Simulation summary

Au₄FBr₃ (Cmm2), point defect Zn(Au) (next to 2 Br), 1 of 16 replaced by r2SCAN+D3(BJ) → a-axis length 5.771 Å, b lattice parameter 5.895 Å, unit cell dimension c 11.44 Å, average nearest-neighbor distance at the 2-coordinate dopant site 2.676 Å, per-atom volume change ΔV/V0 -0.694 %